Simulation summary

Calculations on TS2 of aqueous Si-N scission by H2F3⁻ (silicon nitride modeled as the cluster Si(NH2)2(OH)-NHSiH3) (3 further explicit waters, etchant at 1 mol/L, associative path; at this point: 2 H transfers) with B3LYP-D4/C-PCM yield a d(Si–N) for the bond to the leaving group of 1.732 Å and a magnitude of the imaginary frequency ν‡ of 430 cm⁻¹.
Calculations on the reaction TiI4* + Si* → TiI3* + SiI* on Si/Ti-terminated C54-TiSi2(131) (axes a < b < c) with optB88-vdW//rev-vdW-DF2 (remark: the same calculation in rev-vdW-DF2 missed its lab check; close to its periodic image, so may depend on the cell's size) yield an activation energy E_a (reference: reactants adsorbed separately) of 1.10 eV.
Calculations on CHOH adsorbed on the Mo(111) surface with rev-vdW-DF2 yield a shortest C–Mo bond length between adsorbate and surface of 2.20 Å, a shortest O–Mo bond length between adsorbate and surface of 2.21 Å, a C–H bond length in the adsorbate of 1.10 Å, a C–O bond length in the adsorbate of 1.49 Å and an O–H bond length in the adsorbate of 1.00 Å.
With ωB97M-V//ωB97X-D3(BJ), we obtain for the gas-phase dissociation Cu(CNMe)⁻ (in loosely held pieces) → Cu⁻ + CNMe (CNMe: methyl isocyanide) (remark: not checked against measurements) an E_diss at 0 K of 0.45 eV.
Calculations on Pb on Si's site at the triple Shockley stacking fault (5,3) on (0001) in SiC (space group P63mc) (4H polytype, Zhdanov numbers counted towards the Si face, charge 0) with PBEsol on rescaled r²SCAN geometries (VASP) (remark: not checked against measurements) yield a stacking-fault segregation energy (site closest to the fault plane, bulk h-site reference, negative if favorable) of 0.044 eV and a minimum segregation energy near the stacking fault (bulk h-site reference, negative for binding) of -0.008 eV.
Calculations on the gas-phase dissociation HNiPr2 → CH3CHNHCH(CH3)2 + CH3 (parent molecule: diisopropylamine) with r²SCAN-D4//ωB97X-D3(BJ) (remark: not checked against measurements) yield a BDE at 0 K of 3.01 eV.
Calculations on a surface O atom (bonded to Si, and to Si of the adsorbate; accepting an H bond from O; 1.2 Å below the adsorbate-free surface's top heavy atom) beside reacted SiH2 (inserted into a surface Si-O bond) on am-SiO2 with a surface OH concentration of 4.1 per nm² (adsorbed at an areal density of 0.69/nm²) with r²SCAN on r²SCAN+rVV10 geometries (remark: one small patch, and a learned potential made the glass; the surface is metastable, as it has a lower form; other products may be lower) yield a ground-state Bader charge of O of -1.63 e and a final-state Bader charge of O, including the core-hole charge of -0.93 e.
With rev-vdW-DF2//r²SCAN+rVV10, we obtain for the reaction AsH3 → AsH2* + H* (with the H going to the surface's O) on amorphous Al2O3 film surface with an areal OH density of 7.2/nm² (lateral cell area: 1.11 nm²) (remark: r2SCAN+rVV10 missed its lab check on barriers; a lower path may exist; one patch of a glass that a learned potential made; the slab has a lower form) an activation energy E_a referenced to the adsorbed state of 1.25 eV and an energy of the transition state with respect to the separated reactants of 0.91 eV.
Calculations on hexagonal Ru (space group P6_3/mmc) (under equibiaxial tensile strain in the (10-10) plane, relaxed along the normal) with r²SCAN (remark: past the first instability in r2SCAN) yield a minimum acoustic tensor eigenvalue ρv² under 6% biaxial strain of 111.8 GPa, a minimum acoustic tensor eigenvalue ρv² under 8% biaxial strain of 77.7 GPa and a minimum acoustic tensor eigenvalue ρv² under 12% biaxial strain of 17.7 GPa.
With PBEsol + a Boltzmann size-effect model, we obtain for Cr3Si-type Mo3Sn (monocrystalline, zero surface specularity, mean over crystallographic orientations) (remark: not checked against measurements; its bulk resistivity comes from a calculation that missed its lab check) a ρ(295 K) of a square wire, w = h = 5 nm of 35.7 μΩ cm, a ρ(295 K) of a square wire, w = h = 10 nm of 26.0 μΩ cm, a ρ(295 K) of a square wire, w = h = 20 nm of 21.3 μΩ cm and a ρ(295 K) of a square wire, w = h = 50 nm of 18.7 μΩ cm.
With B3LYP-D4/C-PCM with no outer waters, we obtain for aqueous [Co(NO3)(H2O)5]⁺ (octahedral, quartet, ligand bound by 1 O; ligand, in any protonation state: nitrate) a Co–O(ligand) distance of 2.130 Å, a shortest bond distance between cobalt and an aqua ligand of 2.112 Å and a longest Co–water bond distance of 2.123 Å.
With LAK on r²SCAN geometries, we obtain for InGaZnO4 in the R3m structure with 25% Ta occupancy of the In positions (dopant density 3.1×10²¹ cm⁻³) (crystalline, Ga and Zn in distinct layers, ordered neutral dopants, lattice constants fixed at pristine r2SCAN values, SOC neglected) (remark: the same calculation in HSE06 missed its lab check) a computed E_g(doped) − E_g(undoped), taken between host-like band edges of -0.001 eV.